Computed values

1. perfect crystal of fcc Cu, uniaxial tensile strain perpendicular to (210) at 0 K, no Poisson contraction or shear, minimal cell precluding slip, positive in tension: RPBE normal stress (at 18% strain) 15.5 GPa, normal stress (at 21% strain) 16.2 GPa, normal stress (at 24% strain) 16.7 GPa, normal stress (at 27% strain) 17.0 GPa, normal stress (at 30% strain) 17.2 GPa, normal stress (at 31.5% strain) 17.2 GPa
2. interstitial B at the Σ3 (111)[1-10] symmetric tilt grain boundary in bcc W, one B atom per 0.17 nm² of boundary, pulled along its normal at 0 K with the lateral lattice held, 30-site bicrystal 4.5 Å across at its narrowest with boundaries 14 Å apart, strain counted from the clean bicrystal's length, tension positive: r2SCAN (remark: not fully relaxed) normal stress (at 23.25% strain) 31.1 GPa, normal stress (at 24% strain) 29.9 GPa
3. Re substituting for Mo at the Σ9 (114)[1-10] symmetric tilt grain boundary in bcc Mo, GB coverage of one Re atom per 0.21 nm², uniaxial strain along the GB normal at 0 K with no lateral strain, 36-site bicrystal supercell, shortest dimension 4.5 Å, 14 Å between GBs, zero strain at the solute-free bicrystal length, positive in tension: RPBE normal stress (at 0% strain) 0.8 GPa, normal stress (at 3% strain) 10.1 GPa, normal stress (at 6% strain) 17.9 GPa, normal stress (at 9% strain) 23.8 GPa, normal stress (at 12% strain) 27.7 GPa, normal stress (at 13.5% strain) 28.8 GPa
4. fcc Al Σ5(210)[001] symmetric tilt grain boundary with substitutional Bi, GB coverage of one Bi atom per 0.18 nm², uniaxial strain along the GB normal at 0 K with no lateral strain, 32-site bicrystal supercell, shortest dimension 4.0 Å, 15 Å between GBs, zero strain at the solute-free bicrystal length, positive in tension: RPBE normal stress (at 0% strain) -5.6 GPa, normal stress (at 3% strain) -2.2 GPa, normal stress (at 6% strain) 0.8 GPa, normal stress (at 9% strain) 2.7 GPa, normal stress (at 12% strain) 4.0 GPa, normal stress (at 15% strain) 4.9 GPa
5. Zr substituting for Ni at the Σ9 (221)[1-10] symmetric tilt grain boundary in CsCl-type NiAl, GB coverage of one Zr atom per 0.25 nm², uniaxial strain along the GB normal at 0 K with no lateral strain, 56-site bicrystal supercell, shortest dimension 4.0 Å, 14 Å between GBs, zero strain at the solute-free bicrystal length, positive in tension: PBEsol (remark: a lower structure of the boundary may exist) normal stress (at 0% strain) -8.8 GPa, normal stress (at 3% strain) -0.7 GPa, normal stress (at 6% strain) 5.8 GPa, normal stress (at 9% strain) 10.4 GPa
6. Th substituting for Ir at the Σ5 (210)[001] symmetric tilt grain boundary in fcc Ir, one Th atom per 0.17 nm² of boundary, pulled along its normal at 0 K with the lateral lattice held, 30-site bicrystal 3.9 Å across at its narrowest with boundaries 13 Å apart, strain counted from the clean bicrystal's length, tension positive: r2SCAN normal stress (at 15.75% strain) 23.6 GPa, normal stress (at 16.5% strain) 20.3 GPa, normal stress (at 18% strain) 18.2 GPa
7. perfect crystal of CsCl-type IrAl, uniaxial tensile strain perpendicular to (111) at 0 K, no Poisson contraction or shear, minimal cell precluding slip, positive in tension: r2SCAN normal stress (at 0% strain) 0.1 GPa, normal stress (at 3% strain) 11.5 GPa, normal stress (at 6% strain) 19.7 GPa, normal stress (at 9% strain) 25.5 GPa, normal stress (at 12% strain) 29.7 GPa, normal stress (at 15% strain) 32.8 GPa
8. a perfect crystal of fcc Rh, pulled normal to (111) at 0 K with the lateral lattice held and no shear, in its smallest cell, which allows no slip, tension positive: RPBE normal stress (at 18% strain) 34.9 GPa, normal stress (at 21% strain) 35.0 GPa, normal stress (at 21.75% strain) 34.9 GPa, normal stress (at 22.5% strain) 34.8 GPa, normal stress (at 24% strain) 34.4 GPa, normal stress (at 27% strain) 33.3 GPa
9. a perfect crystal of hcp Ru, pulled normal to (10-12) at 0 K with the lateral lattice held and no shear, in its smallest cell, which allows no slip, tension positive: PBEsol normal stress (at 0% strain) -0.2 GPa, normal stress (at 3% strain) 16.9 GPa, normal stress (at 6% strain) 29.6 GPa, normal stress (at 9% strain) 38.1 GPa, normal stress (at 12% strain) 42.4 GPa, normal stress (at 13.5% strain) 42.8 GPa
10. Ga substituting for Ag at the Σ5 (310)[001] symmetric tilt grain boundary in fcc Ag, one Ga atom per 0.27 nm² of boundary, pulled along its normal at 0 K with the lateral lattice held, 40-site bicrystal 4.1 Å across at its narrowest with boundaries 13 Å apart, strain counted from the clean bicrystal's length, tension positive: RPBE normal stress (at 0% strain) 0.6 GPa, normal stress (at 3% strain) 2.7 GPa, normal stress (at 6% strain) 4.3 GPa, normal stress (at 9% strain) 5.6 GPa, normal stress (at 12% strain) 6.5 GPa, normal stress (at 12.75% strain) 6.5 GPa